Calculated properties

With HSE06, we obtain for hexagonal potassium antimonide a calculated bandgap energy of 0.98 eV. As measured, it has a band gap of 1.1 eV (hexagonal, n-type photocathode).

With HSE06, we obtain for Cu3 Nb1 S2 Se2 in Cmm2 a calculated bandgap energy of 2.29 eV.

Calculations on CaCl2 in Pa-3 with r²SCAN yield a calculated bandgap energy of 6.08 eV. In experiments on CaCl2 (Pnnm), the band gap is 10.5 eV (single crystal, XPS and quantum yield).

Calculations on Cd2 I2 Te1 in I-4m2 (start: r²SCAN) with GW (G0W0 from r2SCAN) yield a calculated bandgap energy of 2.96 eV.

With an optimally tuned hybrid with spin-orbit coupling, we obtain for Al1 Ge1 Se1 in R-3m a calculated bandgap energy of 1.52 eV.

With HSE06, we obtain for N1 P1 Th1 in Cmcm a calculated bandgap energy of 0.00 eV.

With r²SCAN, we obtain for Ba1 Ge2 Rh2 in I4/mmm a calculated bandgap energy of 0.00 eV.

Calculations on Br4 Rb1 Tl3 in Im-3m with HSE06 yield a calculated bandgap energy of 2.63 eV.

With HSE06, we obtain for Fe1 P4 Ru1 in P2_1/c a calculated bandgap energy of 1.24 eV.

With HSE06, we obtain for Be1 Li1 Sb1 in P6_3mc a calculated bandgap energy of 1.32 eV.

With HSE06, we obtain for VSbO5 in Cmcm a calculated bandgap energy of 3.33 eV.

With HSE06, we obtain for Ca3 Ge1 Te4 in R3m a calculated bandgap energy of 1.49 eV.

With r²SCAN, we obtain for MgCd(CO3)2 in P-1 a calculated bandgap energy of 4.30 eV.

Calculations on LiGaCl4 in P21/c with HSE06 yield a calculated bandgap energy of 6.04 eV.

Calculations on Ca1 Rh2 in Fd-3m with r²SCAN yield a calculated bandgap energy of 0.00 eV. Experimentally, it has a band gap of 0 eV (C15, a metal, no gap).

Calculations on As3 Ca5 H1 in P6_3/mcm with HSE06 yield a calculated bandgap energy of 1.10 eV.

With r²SCAN, we obtain for double perovskite Sr2LuBiO6 a calculated bandgap energy of 2.47 eV.

With HSE06, we obtain for ordered In0.5Ga0.5S in P-1 a calculated bandgap energy of 2.51 eV.

Calculations on potassium tetrafluoroargentate(III) in C2/m with HSE06 yield a calculated bandgap energy of 3.96 eV.

Calculations on Co1 Cs1 O6 Ti2 in C2/m with HSE06 yield a calculated bandgap energy of 4.16 eV.

With r²SCAN, we obtain for P1 Ta3 Te3 in P6_3/m a calculated bandgap energy of 0.00 eV.

With r2SCAN+rVV10, we obtain for I1 Ir1 La2 in P-3m1 a calculated bandgap energy of 0.00 eV.

With r²SCAN, we obtain for Cd3 Mg2 O1 in R-3m (spin-restricted) a calculated bandgap energy of 0.00 eV.

With HSE06, we obtain for calcium hydride iodide in P4/nmm a calculated bandgap energy of 4.09 eV.